monoclinic InGaZnO4 (IGZO) in P2/m, vacancy–Mg defect pair (V(Zn)–Mg(Zn)), Ga and Zn ordered in rows, charge -1, spin 1/2, about C1 symmetry, nucleus: In with 6 O at 2.09 to 2.24 Å, 4.73 Å from the atom with the most spin; HSE06 hybrid DFT (remark: this charge is never the stable one); quadrupole coupling eQVzz/h of ¹¹⁵In -204 MHz; field-gradient asymmetry η 0.76; net spin on the atom (in its Voronoi cell) 0.000 electrons; net s spin on the atom (in its PAW sphere) -0.001 electrons
bixbyite indium oxide, O vacancy (V(O)), charge +1, spin 1/2, about C1 symmetry, nucleus: In with 5 O at 2.07 to 2.20 Å, 3.56 Å from the atom with the most spin; PBEsol on HSE06 geometries (remark: probably depends on the cell's size); quadrupole coupling eQVzz/h of ¹¹⁵In -105 MHz; net spin on the atom (in its Voronoi cell) 0.037 electrons